r2SCAN+rVV10 predicts that a Cl atom (bonded to 3 Co of the surface) of the adsorbed product of the step AlCl3 → AlCl2* + Cl* on clean Co(0001) (coverage 1.19 per nm²) (remark: the product may have lower forms) has a bond length Cl-Co (to the surface) of 2.34 Å and a height above the adsorbate-free surface's top heavy atom of 1.9 Å.